First-principles data

[rev-vdW-DF2] the reaction AlH3(N(CH3)3)* → AlH2(N(CH3)3)* + H* on Al/Cu-terminated θ-CuAl2(101) (remark: the path may not begin at the reactant's pose; it probably has a faster way to split): Al-H bond length in the transition state (breaking bond) = 2.06 angstrom, imaginary frequency of the transition state (magnitude, rigid slab) = 295 cm^-1, net adsorbate charge at the transition state from Bader analysis = -0.47 e, ZPVE correction to the forward barrier height = -0.06 eV
[rev-vdW-DF2] adsorbed AlH(CH3)2 → adsorbed Al(CH3)2 + adsorbed H on Al/Ni-terminated NiAl(110) bearing 2.4 acac ligands per nm², 1.64 nm² cell, acac: acetylacetonate: Al-H bond length in the transition state (breaking bond) = 2.17 angstrom, imaginary frequency of the transition state (magnitude, rigid slab) = 300 cm^-1, net adsorbate charge at the transition state from Bader analysis = 0.17 e, ZPVE correction to the forward barrier height = -0.04 eV
[rev-vdW-DF2] the reaction AlH(CH3)2* → Al(CH3)2* + H* on Al-terminated Al3Ta(110) precovered with 17.2 Al per nm², 1.4 nm² cell: Al-H bond length in the transition state (breaking bond) = 2.58 angstrom, imaginary frequency of the transition state (magnitude, rigid slab) = 130 cm^-1, net adsorbate charge at the transition state from Bader analysis = -0.59 e, ZPVE correction to the forward barrier height = -0.05 eV
[rev-vdW-DF2] dissociation of adsorbed AlH(CH3) into Al(CH3)* and H* on Al-terminated Ni2Al3(10-11): Al-H bond length in the transition state (breaking bond) = 3.01 angstrom, imaginary frequency of the transition state (magnitude, rigid slab) = 281 cm^-1, ZPVE correction to the forward barrier height = -0.05 eV
[rev-vdW-DF2] the reaction AlHF* → AlF* + H* on Al-terminated D023-ZrAl3(110): Al-H bond length in the transition state (breaking bond) = 3.15 angstrom, imaginary frequency of the transition state (magnitude, rigid slab) = 313 cm^-1, net adsorbate charge at the transition state from Bader analysis = -0.92 e, ZPVE correction to the forward barrier height = -0.04 eV